DFT results

- Ga on Si's site near the interface of Si3N4 on the polar faces of GaN, 5.6 Å into the amorphous Si3N4 from interface 1, the Ga face, (0001), of GaN against Si3N4, at a site bonded to 4 N: TASK (remark: one site in one model; shallow levels aren't counted; includes a wider rearrangement of the stack; its depth differs with its charge) stable charge with the Fermi level at the VBM of GaN 1 e, stable charge with the Fermi level at the CBM of GaN -1 e